First-principles data

According to r²SCAN on HSE06 geometries, a sulfur–copper defect pair (S(O)–Cu(Zn)) in wurtzite ZnO (charge +2, spin 1/2, about C1 symmetry, nucleus: Cu with 2 O at 1.82 Å, 1 S at 2.18 Å and 2 Zn at 2.59 to 2.72 Å, part of the defect and with the most spin) (remark: transition-metal guests' couplings missed their lab check; much of the isotropic part may be the PAW potential's error; the orbital term is left out, and may be large) has an isotropic ⁶³Cu HFCC of -61.6 MHz.
At the DD-PBE0 on HSE06 geometries level, a copper–scandium defect pair (Cu(i)–Sc(Hf)) in monoclinic HfO2 (space group P21/c, No. 14) (charge +1, spin 1/2, about C1 symmetry, nucleus: Cu with 4 O at 1.90 to 1.93 Å, 1 Sc at 2.51 Å and 1 Hf at 2.59 Å, part of the defect and with the most spin) (remark: transition-metal guests' couplings missed their lab check; much of the isotropic part may be the PAW potential's error; the orbital term is left out, and may be large) shows an isotropic ⁶³Cu HFCC of -357 MHz.
At the DD-PBE0 on HSE06 geometries level, a copper–magnesium defect pair (Cu(i)–Mg(Al)) in α-Al2O3 (space group R-3c, No. 167) (charge -1, spin 1/2, about C3 symmetry, nucleus: Cu with 2 Al at 2.12 to 2.35 Å and 6 O at 2.14 to 2.18 Å, part of the defect, 2.12 Å from the atom with the most spin) (remark: transition-metal guests' couplings missed their lab check; this charge is never the stable one) shows an isotropic ⁶³Cu HFCC of 2229 MHz and an anisotropic part (A∥ − A_iso)/2 of the ⁶³Cu hyperfine interaction of 85.0 MHz.
At the DD-PBE0 on HSE06 geometries level, a copper-for-hafnium substitution (Cu(Hf)) in zircon-type HfSiO4 (charge +1, spin 2, about C1 symmetry, nucleus: Cu with 5 O at 1.93 to 2.06 Å, part of the defect and with the most spin) (remark: transition-metal guests' couplings missed their lab check; a lower, rearranged state exists; much of the isotropic part may be the PAW potential's error; the orbital term is left out, and may be large) shows an isotropic ⁶³Cu HFCC of -142 MHz.
According to HSE06, a copper-for-germanium substitution (Cu(Ge)) in rutile GeO2 (charge +1, spin 2, about C2v symmetry, nucleus: Cu with 6 O at 1.90 to 1.98 Å, part of the defect and with the most spin) (remark: transition-metal guests' couplings missed their lab check; much of the isotropic part may be the PAW potential's error; the orbital term is left out, and may be large) has an isotropic ⁶³Cu HFCC of -160 MHz.